Computed values

Within DFT-r2SCAN, Li₂PtH₂ [I4/mmm] is found to have a density of 7.12 g/cm³, a cohesive energy of 3.25 eV/atom and a states at Fermi level of 0.093 per eV per atom.

CaAs₂O₆ [P-31m] was studied in DFT-r2SCAN, where its density equals 4.59 g/cm³, its energy above competing phases equals -73 meV/atom and its cohesive energy equals 4.70 eV/atom.